Calculated properties

- Si(OEt)4 adsorbed on Ru(0001), with a quarter layer of O in hcp hollows (2×2), coverage 0.99 per nm², intact: vdW-DF2 (remark: not checked against measurements) ΔE_ads (negative means binding) -1.00 eV